Crystal, Space group, Theory, Remark, Mixing enthalpy with respect to I4mm Rb2WClBr5 and I4mm Rb2WClI5 [meV/atom]
Br1 Cl1 I4 Rb2 W1, I4mm, hybrid DFT (HSE06), doubtful: it includes the strain energy of another functional's geometry, -21.10